Simulation summary

With r2SCAN, we obtain for O vacancy near the amorphous Al2O3/amorphous InGaZn4O7 interface (0.7 Å into the amorphous Al2O3 from interface 1, total charge +2, reaction: H in the O vacancy + H on a nearby anion → the vacancy + H2) (remark: one path at one site in one model; the reactants have a lower arrangement; only H's modes are counted, with one too many at the saddle; not checked against measurements) a zero-point vibrational energy (ZPVE) correction to the forward barrier height, with H of -0.008 eV, a ΔE_ZPE‡ (forward, D) of -0.005 eV, a zero-point contribution to the barrier of the back reaction with hydrogen of 0.071 eV, a zero-point contribution to the barrier of the back reaction with deuterium of 0.050 eV, a zero-point vibrational energy (ZPVE) correction to the energy of reaction, with H of -0.078 eV and a reaction ZPE change, products minus reactants, with D of -0.056 eV.

Calculations on a free-standing 0.67 nm thick (110) film of Mo (space group Im-3m) (3 atomic layers, 300 K, current along [001]) with PBEsol on rescaled r2SCAN geometries (remark: not checked against measurements) yield a conductance per unit width in the ballistic limit (Fermi energy shifted by -0.2 eV) of 15.4 G₀/nm, a conductance per unit width in the ballistic limit (Fermi energy shifted by -0.1 eV) of 14.0 G₀/nm, a conductance per unit width in the ballistic limit (Fermi energy shifted by +0.1 eV) of 13.9 G₀/nm and a conductance per unit width in the ballistic limit (Fermi energy shifted by +0.2 eV) of 14.8 G₀/nm.

Calculations on N_O in amorphous Ga-Zn oxide (Ga:Zn = 1:2) (at an O site with original Zn–O bond lengths of 1.95, 1.97, 2.00 and 2.02 Å) with r2SCAN (remark: a learned potential made the glass; not checked against measurements, and a related check on crystals missed; a single hole may be bound too weakly; one site in one model) yield a correlation energy U of 0.99 eV.

Calculations on Ge-Ge cleavage by HF2⁻(aq) in SiGe modeled as the GeH(GeH3)(SiH3)-GeH3 cluster (with 3 extra water molecules treated explicitly, 1 mol L⁻¹ etchant, direct pathway involving no adduct) with ωB97M-V/SMD//B3LYP-D4 (remark: this method missed its lab check; the change with temperature is unreliable; ωB97M-V's barriers for Ge and SiGe are far above those from measured etch rates) yield a Gibbs free energy barrier at 80 °C (largest rise from the reactants or any preceding minimum) of 157.0 kJ/mol and a base-10 logarithm of the per-bond Eyring rate in s⁻¹ at 80 °C and an etchant concentration of 1 mol L⁻¹ of -10.4.